Relaxed structures from a DFT study of these cases:
- Pt on Si's site with added H near the interface of Si3N4 on Si(001)
- Pt on Si's site near the interface of Si3N4 on Si(001)

They can include metastable forms and reference structures, such as a clean host or a free molecule. Learned potentials proposed many of the starting structures, and made any amorphous part.

A periodic cell (H19N72PtSi162, net moment 1 μB), relaxed in HSE06:
254
Lattice="11.5491 0 0 0 11.5491 0 0.5542 0.4135 28.1478" pbc="T T T"
N 6.868 3.526 0.035
Si 6.557 8.939 0.032
N 11.41 5.005 0.113
N 6.546 10.626 0.12
H 0.091 5.978 0.266
N 4.044 3.935 0.469
N 4.153 0.217 0.575
Si 9.707 0.447 0.803
Si 9.923 4.543 0.983
Si 9.716 8.467 0.962
Si 2.49 3.455 1.147
Si 5.645 3.792 1.214
Si 2.546 11.513 1.238
Si 2.821 7.713 1.345
Si 5.639 11.401 1.411
Si 5.214 7.822 1.552
Si 9.963 2.356 2.22
Si 2.13 5.648 2.345
Si 9.773 6.382 2.37
Si 5.888 5.796 2.509
Si 9.633 10.195 2.485
Si 5.99 1.905 2.575
Si 2.169 9.63 2.582
Si 2.269 1.797 2.706
Si 5.715 9.667 2.931
Si 8.034 2.146 3.725
Si 0.187 6.037 3.696
Si 0.199 2.134 3.788
Si 7.878 6.036 3.767
Si 0.101 9.866 3.769
Si 3.969 5.756 3.885
Si 7.826 9.834 3.951
Si 4.147 1.916 4.058
Si 3.842 9.722 4.225
Si 0.181 4.094 5.109
Si 7.929 4.065 5.114
Si 0.17 7.903 5.138
Si 0.164 0.207 5.193
Si 7.893 0.255 5.224
Si 7.852 7.868 5.235
Si 4.048 3.913 5.302
Si 3.95 7.682 5.314
Si 4.006 0.109 5.497
Si 9.827 4.042 6.516
Si 9.808 7.828 6.543
Si 9.808 0.159 6.598
Si 2.062 4.014 6.561
Si 6.022 4.015 6.56
Si 2.022 7.823 6.609
Si 5.932 7.817 6.593
Si 2.011 0.184 6.687
Si 6.015 0.168 6.684
Si 9.809 2.134 7.911
Si 9.802 5.926 7.942
Si 9.808 9.736 7.931
Si 2.038 2.136 7.983
Si 5.979 2.13 7.977
Si 2.053 5.911 7.961
Si 5.968 5.914 7.959
Si 2.066 9.744 7.967
Si 5.975 9.732 7.965
Si 4.008 2.134 9.288
Si 7.91 2.127 9.315
Si 11.683 2.135 9.342
Si 4.01 5.933 9.286
Si 7.876 5.915 9.328
Si 11.707 5.92 9.335
Si 4.021 9.744 9.291
Si 7.895 9.697 9.32
Si 11.71 9.717 9.337
Si 4.029 0.154 10.571
Si 7.918 11.69 10.566
Si 11.706 11.699 10.601
Si 4 4.046 10.68
Si 7.859 4.027 10.736
Si 11.696 4.045 10.733
Si 4.016 7.825 10.697
Si 7.87 7.793 10.744
Si 11.726 7.804 10.749
Si 2.104 0.177 11.909
Si 5.985 11.704 11.868
Si 9.803 11.652 11.959
Si 5.885 3.999 12.084
Si 2.103 4.082 12.074
Si 9.786 4.053 12.095
Si 2.123 7.827 12.122
Si 5.913 7.786 12.106
Si 9.795 7.766 12.112
Si 5.832 1.97 13.316
Si 9.791 2.04 13.261
Si 2.126 2.073 13.274
Si 5.986 9.838 13.268
Si 2.084 9.862 13.325
Si 9.802 9.746 13.353
Si 2.126 5.924 13.591
Si 5.875 5.866 13.56
Si 9.794 5.901 13.598
Si 7.831 1.991 14.511
Si 11.728 2.026 14.561
Si 4.061 10.103 14.559
Si 7.87 9.727 14.679
Si 11.717 9.785 14.71
Pt 3.998 2.369 14.757
Si 7.802 5.827 14.927
Si 11.758 5.921 14.989
Si 4.01 5.926 15.097
H 2.649 2.985 15.449
Si 7.88 11.714 15.922
Si 4.117 8.266 15.954
Si 11.662 11.742 16.005
Si 4.058 0.425 16.086
Si 7.846 3.713 16.067
Si 11.728 3.783 16.093
Si 7.775 7.859 16.148
Si 11.844 7.986 16.241
Si 3.943 3.795 16.722
H 9.616 9.805 17.123
Si 9.71 0.68 17.279
Si 9.794 3.151 17.281
Si 9.748 8.315 17.306
Si 2.01 0.284 17.389
Si 2.36 8.699 17.389
Si 6.057 11.718 17.38
Si 5.903 8.538 17.452
Si 6.174 3.209 17.669
Si 1.789 3.339 17.791
N 6.062 10.143 18.158
N 2.13 10.279 18.234
N 6.293 1.552 18.469
N 1.611 1.659 18.491
N 2.772 7.448 18.541
N 5.644 7.387 18.727
H 6.375 6.687 18.802
N 9.801 3.999 18.872
H 11.589 7.219 18.897
H 6.765 10.104 18.902
N 6.654 4.339 18.956
N 1.309 4.556 18.976
N 4.012 5.11 19.438
Si 4.175 6.845 19.407
N 11.155 9.89 19.425
Si 9.949 11.152 19.392
Si 1.363 7.358 19.539
Si 9.844 8.716 19.616
Si 8.228 4.073 19.68
Si 11.315 4.253 19.776
Si 1.268 10.171 19.773
Si 0.78 1.372 20.056
N 8.777 10.075 20.119
N 10.677 0.861 20.235
Si 6.423 1.701 20.227
Si 5.368 4.308 20.192
Si 2.462 4.923 20.278
H 10.054 1.634 20.439
N 1.663 8.759 20.537
N 7.829 2.632 20.625
N 5.108 2.712 20.707
N 0.494 2.927 20.664
N 1.744 6.364 20.826
N 1.609 11.548 20.801
H 4.012 10.264 20.884
N 9.313 7.768 20.99
H 6.143 8.677 21.049
N 8.398 5.056 21.093
N 4.162 7.181 21.182
N 10.949 5.069 21.285
N 6 0.577 21.514
Si 2.59 7.747 21.529
H 6.526 5.787 21.605
Si 8.37 9.226 21.596
N 5.779 5.11 21.666
Si 9.6 6.158 21.694
N 6.643 9.245 21.728
N 3.089 4.39 21.814
N 4.002 10.412 21.893
Si 8.31 3.597 22.001
Si 11.249 3.488 22.054
Si 4.891 1.802 22.164
Si 4.285 5.713 22.212
Si 2.661 11.486 22.23
Si 5.715 10.587 22.297
N 3.177 1.587 22.365
N 9.787 2.772 22.384
H 11.6 8.749 22.483
Si 2.509 3.117 22.836
H 11.021 11.584 22.811
N 11.313 7.962 23.05
N 2.415 8.091 23.116
N 0.828 3.051 23.221
N 8.98 9.548 23.228
N 9.283 6.428 23.423
N 8.006 3.813 23.71
N 5.444 2.031 23.823
Si 9.823 8.09 23.827
N 2.096 10.852 23.802
N 10.891 11.537 23.819
N 8.227 0.949 23.872
Si 9.113 2.416 23.909
N 4.223 5.95 23.919
Si 1.113 7.434 23.936
N 6.064 10.822 24.007
N 1.37 5.794 24.109
Si 9.232 11.084 24.185
H 4.423 7.928 24.256
Si 2.667 9.263 24.315
N 3.086 3.528 24.377
Si 6.592 0.881 24.452
H 0.612 5.282 24.548
Si 8.396 5.329 24.484
N 4.299 8.835 24.694
Si 11.996 2.752 24.844
Si 2.836 5.201 24.754
Si 0.801 11.549 24.774
N 7.043 6.291 24.897
Si 5.493 5.638 25.023
N 10.289 2.526 25.071
Si 4.467 2.79 25.073
N 1.405 8.449 25.32
Si 5.563 9.771 25.289
N 1.299 1.49 25.537
N 10.1 8.405 25.549
N 5.232 4.137 25.792
N 11.955 4.088 25.909
N 8.804 10.833 25.858
N 9.122 4.892 26.015
N 11.889 10.723 26.146
N 6.577 1.004 26.194
N 3.929 1.722 26.316
Si 10.314 3.73 26.255
N 6.984 8.833 26.284
Si 11.661 9.048 26.254
Si 6.77 7.068 26.45
Si 8.82 9.223 26.354
N 2.818 5.333 26.495
N 4.758 10.572 26.528
N 5.194 6.513 26.571
Si 2.312 1.712 26.945
Si 5.041 0.626 27.005
H 4.039 10.033 26.988
Si 7.999 11.929 27.037
Si 4.444 5.056 27.075
Si 1.426 4.566 27.169
H 10.253 3.244 27.634
Si 8.585 5.08 27.683
N 7.789 6.579 27.699
Si 11.994 11.077 27.825
N 9.029 1.315 27.91
N 2.071 3.175 27.942
N 11.597 9.254 28.019
N 2.033 11.881 28
H 7.763 2.974 28.127
H 8.385 7.31 28.072
H 2.994 8.31 28.063
N 8.84 8.993 28.061

A periodic cell (H19N72PtSi162, net moment 1 μB), relaxed in HSE06:
254
Lattice="11.5491 0 0 0 11.5491 0 0.5542 0.4135 28.1478" pbc="T T T"
N 6.869 3.532 0.034
Si 6.558 8.946 0.03
N 11.411 5.01 0.111
N 6.548 10.633 0.119
H 0.091 5.984 0.263
N 4.045 3.942 0.467
N 4.155 0.222 0.573
Si 9.707 0.454 0.801
Si 9.925 4.549 0.982
Si 9.717 8.474 0.961
Si 2.491 3.462 1.145
Si 5.646 3.799 1.213
Si 2.548 11.52 1.236
Si 2.82 7.721 1.342
Si 5.641 11.408 1.409
Si 5.213 7.83 1.55
Si 9.962 2.363 2.219
Si 2.129 5.656 2.342
Si 9.772 6.389 2.368
Si 5.888 5.804 2.507
Si 9.632 10.203 2.482
Si 5.989 1.912 2.574
Si 2.169 9.638 2.579
Si 2.269 1.805 2.704
Si 5.716 9.674 2.929
Si 8.033 2.154 3.724
Si 0.186 6.047 3.693
Si 0.199 2.143 3.785
Si 7.876 6.045 3.765
Si 0.101 9.877 3.764
Si 3.968 5.766 3.883
Si 7.825 9.842 3.951
Si 4.146 1.925 4.056
Si 3.841 9.731 4.222
Si 0.178 4.104 5.106
Si 7.926 4.074 5.112
Si 0.168 7.915 5.132
Si 0.163 0.217 5.189
Si 7.891 0.263 5.223
Si 7.85 7.876 5.235
Si 4.045 3.923 5.299
Si 3.949 7.691 5.311
Si 4.003 0.118 5.495
Si 9.823 4.053 6.512
Si 9.809 7.84 6.54
Si 9.807 0.17 6.595
Si 2.058 4.025 6.558
Si 6.018 4.025 6.557
Si 2.019 7.836 6.604
Si 5.928 7.827 6.593
Si 2.008 0.195 6.685
Si 6.012 0.178 6.683
Si 9.807 2.144 7.907
Si 9.811 5.938 7.938
Si 9.805 9.747 7.929
Si 2.031 2.147 7.98
Si 5.972 2.14 7.975
Si 2.05 5.925 7.956
Si 5.963 5.922 7.958
Si 5.969 9.743 7.966
Si 2.062 9.755 7.963
Si 4.001 2.145 9.286
Si 7.905 2.141 9.308
Si 11.676 2.143 9.341
Si 4.003 5.945 9.284
Si 7.881 5.94 9.312
Si 11.711 5.92 9.339
Si 7.889 9.715 9.319
Si 11.707 9.724 9.333
Si 4.012 9.759 9.292
Si 3.998 0.17 10.574
Si 7.906 0.16 10.569
Si 11.697 0.155 10.594
Si 11.716 4.045 10.743
Si 3.983 4.057 10.678
Si 7.882 4.052 10.712
Si 4.007 7.837 10.694
Si 7.866 7.811 10.74
Si 11.722 7.808 10.744
Si 2.071 0.191 11.921
Si 5.953 0.183 11.861
Si 5.9 4.077 12.032
Si 9.795 11.664 11.954
Si 2.109 4.03 12.111
Si 9.797 4.066 12.088
Si 2.115 7.817 12.12
Si 5.907 7.824 12.099
Si 9.79 7.778 12.108
Si 5.934 2.067 13.233
Si 9.838 2.053 13.253
Si 9.785 9.758 13.349
Si 2.057 9.855 13.31
Si 5.967 9.872 13.273
Si 2.205 2.026 13.366
Si 5.886 5.904 13.55
Si 2.129 5.907 13.585
Si 9.799 5.913 13.593
Si 7.881 2.03 14.491
Si 11.755 2.019 14.57
Si 4.023 10.097 14.551
Si 7.853 9.756 14.678
Si 11.698 9.781 14.706
Pt 4.104 2.319 14.778
Si 7.809 5.85 14.922
Si 11.762 5.919 14.985
Si 4.022 5.912 15.08
H 5.517 2.598 15.521
Si 7.838 11.751 15.911
Si 4.108 8.262 15.952
Si 11.615 11.735 16.002
Si 3.984 0.393 16.108
Si 7.856 3.74 16.071
Si 11.73 3.78 16.087
Si 7.766 7.882 16.142
Si 11.832 7.982 16.237
Si 4.014 3.771 16.717
H 9.617 9.813 17.122
Si 9.671 0.691 17.279
Si 9.799 3.162 17.281
Si 9.739 8.323 17.303
Si 1.952 0.262 17.388
Si 5.894 8.556 17.447
Si 2.347 8.692 17.385
Si 6.014 11.748 17.379
Si 6.181 3.256 17.694
Si 1.792 3.314 17.757
N 6.06 10.165 18.144
N 2.111 10.267 18.236
N 1.6 1.648 18.48
N 6.294 1.576 18.468
N 2.768 7.448 18.538
N 5.64 7.409 18.727
H 6.377 6.716 18.809
N 9.813 4.006 18.873
H 11.586 7.21 18.888
H 6.779 10.128 18.874
N 6.677 4.368 18.979
N 1.332 4.537 18.957
N 4.026 5.117 19.436
Si 4.175 6.854 19.405
N 11.143 9.897 19.425
Si 9.936 11.158 19.39
Si 1.358 7.351 19.533
Si 9.835 8.72 19.615
Si 8.246 4.082 19.69
Si 11.332 4.254 19.769
Si 1.256 10.166 19.778
Si 0.778 1.372 20.053
N 8.768 10.079 20.12
N 10.672 0.869 20.224
Si 6.429 1.712 20.226
Si 5.384 4.326 20.203
Si 2.475 4.916 20.266
H 10.052 1.644 20.427
N 1.646 8.751 20.538
N 7.84 2.636 20.627
N 5.122 2.729 20.714
N 0.503 2.928 20.662
N 1.747 6.354 20.815
N 1.604 11.547 20.8
H 4.012 10.266 20.881
N 9.313 7.771 20.991
H 6.144 8.69 21.039
N 8.41 5.06 21.105
N 4.157 7.188 21.18
N 10.961 5.071 21.279
N 6.002 0.584 21.509
Si 2.582 7.742 21.525
H 6.53 5.81 21.619
Si 8.367 9.228 21.599
N 5.786 5.129 21.676
Si 9.612 6.162 21.697
N 6.64 9.247 21.731
N 3.097 4.394 21.811
N 4.003 10.419 21.889
Si 11.257 3.492 22.05
Si 8.319 3.599 22.006
Si 4.896 1.81 22.162
Si 4.285 5.723 22.213
Si 2.663 11.491 22.227
Si 5.715 10.594 22.293
N 3.181 1.592 22.358
N 9.796 2.776 22.387
H 11.602 8.752 22.481
Si 2.514 3.123 22.832
H 11.025 11.573 22.808
N 11.313 7.965 23.048
N 2.414 8.093 23.112
N 0.833 3.057 23.218
N 8.98 9.55 23.23
N 9.291 6.43 23.426
N 8.011 3.813 23.714
N 5.447 2.037 23.821
Si 9.825 8.094 23.829
N 2.098 10.856 23.798
N 10.894 11.54 23.816
N 8.231 0.952 23.871
Si 9.12 2.418 23.911
N 4.223 5.958 23.92
Si 1.114 7.438 23.936
N 6.066 10.829 24.004
N 1.372 5.799 24.108
Si 9.234 11.087 24.185
H 4.426 7.934 24.252
Si 2.668 9.268 24.309
Si 6.595 0.886 24.45
N 3.09 3.534 24.374
H 0.614 5.287 24.547
Si 8.401 5.331 24.485
N 4.3 8.841 24.689
Si 12.001 2.757 24.842
Si 2.838 5.206 24.753
Si 0.803 11.554 24.773
N 7.047 6.294 24.895
Si 5.496 5.644 25.021
N 10.295 2.526 25.073
Si 4.47 2.796 25.072
N 1.407 8.455 25.318
Si 5.564 9.776 25.285
N 1.304 1.495 25.534
N 10.103 8.411 25.55
N 5.235 4.144 25.791
N 11.959 4.094 25.907
N 8.807 10.839 25.857
N 9.126 4.894 26.017
N 11.893 10.729 26.145
N 6.58 1.009 26.192
N 3.932 1.728 26.315
Si 10.319 3.733 26.255
N 6.987 8.838 26.282
Si 11.664 9.055 26.253
Si 6.773 7.073 26.447
Si 8.822 9.228 26.353
N 2.82 5.339 26.494
N 4.76 10.577 26.525
N 5.197 6.519 26.569
Si 2.315 1.718 26.942
Si 5.043 0.631 27.003
H 4.041 10.038 26.984
Si 8.001 11.935 27.035
Si 4.446 5.063 27.073
Si 1.428 4.572 27.168
H 10.263 3.249 27.636
Si 8.588 5.086 27.683
N 7.792 6.585 27.696
Si 11.996 11.084 27.824
N 9.03 1.322 27.907
N 2.073 3.18 27.941
N 11.599 9.261 28.019
N 2.035 11.887 27.998
H 7.763 2.98 28.126
H 8.387 7.316 28.071
H 2.993 8.319 28.061
N 8.841 8.999 28.06

A periodic cell (H19N72PtSi162, charge -1), relaxed in HSE06:
254
Lattice="11.5491 0 0 0 11.5491 0 0.5542 0.4135 28.1478" pbc="T T T"
N 6.871 3.529 0.036
Si 6.557 8.941 0.029
N 11.411 5.006 0.114
N 6.548 10.628 0.12
H 0.097 5.977 0.273
N 4.047 3.935 0.47
N 4.155 0.22 0.574
Si 9.707 0.45 0.803
Si 9.923 4.546 0.982
Si 9.715 8.471 0.961
Si 2.492 3.457 1.148
Si 5.648 3.794 1.216
Si 2.549 11.516 1.236
Si 2.824 7.716 1.344
Si 5.642 11.404 1.411
Si 5.216 7.825 1.552
Si 9.963 2.358 2.22
Si 2.133 5.651 2.345
Si 9.774 6.384 2.368
Si 5.89 5.799 2.51
Si 9.634 10.199 2.482
Si 5.992 1.907 2.577
Si 2.173 9.633 2.58
Si 2.271 1.799 2.706
Si 5.717 9.67 2.93
Si 8.036 2.148 3.727
Si 0.188 6.041 3.694
Si 0.201 2.137 3.788
Si 7.88 6.038 3.767
Si 0.104 9.873 3.763
Si 3.971 5.76 3.888
Si 7.827 9.838 3.95
Si 4.149 1.919 4.06
Si 3.844 9.726 4.226
Si 0.183 4.098 5.109
Si 7.933 4.068 5.116
Si 0.173 7.91 5.129
Si 0.167 0.21 5.192
Si 7.896 0.256 5.227
Si 7.857 7.873 5.232
Si 4.051 3.917 5.306
Si 3.953 7.687 5.317
Si 4.008 0.111 5.5
Si 9.831 4.046 6.517
Si 9.817 7.838 6.535
Si 9.813 0.16 6.599
Si 2.062 4.018 6.564
Si 6.026 4.019 6.563
Si 2.019 7.829 6.606
Si 5.939 7.821 6.593
Si 2.012 0.187 6.69
Si 6.018 0.17 6.688
Si 9.815 2.134 7.91
Si 9.816 5.941 7.933
Si 9.814 9.737 7.936
Si 2.039 2.139 7.986
Si 5.983 2.133 7.981
Si 2.052 5.92 7.96
Si 5.976 5.92 7.96
Si 2.063 9.745 7.969
Si 5.982 9.733 7.97
Si 4.011 2.139 9.291
Si 7.918 2.133 9.315
Si 11.684 2.137 9.348
Si 4.011 5.946 9.278
Si 7.896 5.936 9.316
Si 11.708 5.924 9.339
Si 4.021 9.737 9.286
Si 7.903 9.703 9.328
Si 11.712 9.72 9.35
Si 11.708 0.155 10.616
Si 4.025 11.694 10.557
Si 7.925 11.698 10.575
Si 7.887 4.05 10.712
Si 11.706 4.049 10.737
Si 4.001 4.065 10.668
Si 4.018 7.825 10.705
Si 7.869 7.799 10.756
Si 11.734 7.803 10.763
Si 2.111 11.711 11.915
Si 5.977 11.701 11.856
Si 5.918 4.045 12.03
Si 9.805 11.665 11.981
Si 2.108 4.064 12.075
Si 9.796 4.056 12.102
Si 2.13 7.808 12.143
Si 5.911 7.792 12.125
Si 9.798 7.773 12.121
Si 5.752 2.034 13.197
Si 2.279 2.063 13.26
Si 9.802 2.051 13.298
Si 2.102 9.847 13.335
Si 5.962 9.849 13.279
Si 9.8 9.751 13.369
Si 2.16 5.9 13.619
Si 5.859 5.865 13.583
Si 9.8 5.906 13.607
H 3.978 3.84 14.028
Si 7.747 2.002 14.509
Si 11.83 2.019 14.578
Si 4.056 10.087 14.608
Si 7.854 9.739 14.68
Si 11.727 9.784 14.713
Pt 4.042 2.399 14.778
Si 7.8 5.834 14.929
Si 11.771 5.918 14.99
Si 4.02 5.906 15.184
Si 7.831 11.724 15.929
Si 4.123 8.248 15.957
Si 11.683 11.737 16.019
Si 4.031 0.413 16.077
Si 7.831 3.72 16.077
Si 11.745 3.781 16.1
Si 7.762 7.868 16.152
Si 11.856 7.984 16.247
Si 3.967 3.836 16.684
H 9.62 9.803 17.122
Si 9.698 0.681 17.248
Si 9.796 3.15 17.261
Si 9.748 8.311 17.294
Si 2.045 0.261 17.401
Si 2.381 8.707 17.402
Si 5.998 11.717 17.394
Si 5.89 8.556 17.468
Si 6.138 3.241 17.668
Si 1.826 3.34 17.764
N 6.072 10.15 18.191
N 2.127 10.266 18.268
N 6.263 1.569 18.468
N 1.645 1.66 18.487
N 2.776 7.46 18.566
H 6.361 6.674 18.78
N 5.653 7.401 18.752
N 9.809 3.995 18.863
H 11.588 7.214 18.904
H 6.823 10.114 18.887
N 6.658 4.355 18.967
N 1.331 4.551 18.973
Si 4.181 6.861 19.425
N 11.147 9.891 19.427
Si 9.946 11.156 19.366
N 4.024 5.135 19.481
Si 1.361 7.359 19.548
Si 9.841 8.717 19.605
Si 8.234 4.073 19.669
Si 11.329 4.251 19.761
Si 1.256 10.167 19.785
Si 0.795 1.376 20.034
N 8.774 10.08 20.111
N 10.684 0.872 20.193
Si 6.416 1.713 20.216
Si 5.383 4.329 20.207
Si 2.47 4.926 20.28
H 10.064 1.654 20.361
N 7.833 2.63 20.617
N 1.635 8.757 20.565
N 5.117 2.734 20.724
N 0.501 2.925 20.659
N 1.744 6.363 20.835
N 1.599 11.551 20.811
H 4.003 10.254 20.888
N 9.316 7.772 20.99
H 6.157 8.711 21.013
N 8.404 5.055 21.088
N 4.161 7.2 21.204
N 10.953 5.067 21.276
N 5.997 0.587 21.513
Si 2.583 7.747 21.537
H 6.522 5.817 21.625
Si 8.371 9.233 21.587
N 5.789 5.125 21.689
Si 9.602 6.157 21.684
N 6.644 9.252 21.724
N 3.088 4.397 21.828
N 4 10.417 21.895
Si 11.252 3.486 22.042
Si 8.314 3.595 21.99
Si 4.894 1.812 22.164
Si 4.284 5.723 22.215
Si 2.659 11.492 22.227
Si 5.714 10.595 22.287
N 3.179 1.591 22.369
N 9.79 2.771 22.381
H 11.603 8.722 22.45
Si 2.509 3.122 22.837
H 11.024 11.584 22.809
N 11.315 7.965 23.057
N 2.414 8.091 23.127
N 0.826 3.055 23.22
N 8.978 9.551 23.227
N 9.281 6.43 23.418
N 8.009 3.813 23.705
N 5.444 2.036 23.827
Si 9.821 8.094 23.82
N 2.097 10.856 23.805
N 10.891 11.54 23.817
N 8.228 0.951 23.873
Si 9.116 2.419 23.903
N 4.218 5.954 23.927
Si 1.112 7.438 23.944
N 6.064 10.826 24.004
N 1.366 5.799 24.12
Si 9.231 11.085 24.181
H 4.423 7.935 24.253
Si 2.666 9.268 24.316
Si 6.592 0.885 24.449
N 3.081 3.529 24.384
H 0.606 5.285 24.55
Si 8.397 5.33 24.476
N 4.298 8.838 24.699
Si 11.996 2.754 24.841
Si 2.834 5.204 24.757
Si 0.8 11.552 24.773
N 7.043 6.29 24.897
Si 5.492 5.639 25.023
N 10.289 2.526 25.069
Si 4.465 2.792 25.074
N 1.405 8.453 25.329
Si 5.564 9.775 25.284
N 1.297 1.492 25.538
N 10.099 8.407 25.547
N 5.233 4.138 25.795
N 11.954 4.087 25.913
N 8.805 10.835 25.856
N 9.122 4.893 26.012
N 11.885 10.728 26.146
N 6.579 1.006 26.194
N 3.929 1.724 26.318
Si 10.312 3.73 26.252
N 6.985 8.834 26.283
Si 11.658 9.053 26.253
Si 6.772 7.068 26.447
Si 8.82 9.224 26.351
N 2.819 5.335 26.5
N 4.763 10.574 26.529
N 5.196 6.513 26.574
Si 2.312 1.714 26.943
Si 5.043 0.628 27.004
H 4.04 10.036 26.984
Si 8 11.93 27.035
Si 4.445 5.057 27.076
Si 1.426 4.566 27.17
H 10.246 3.245 27.631
Si 8.588 5.082 27.679
N 7.791 6.581 27.696
Si 11.994 11.08 27.824
N 9.03 1.315 27.909
N 2.072 3.175 27.944
N 11.597 9.258 28.019
N 2.034 11.882 27.999
H 7.765 2.976 28.127
H 8.387 7.312 28.07
H 2.997 8.313 28.063
N 8.84 8.995 28.058
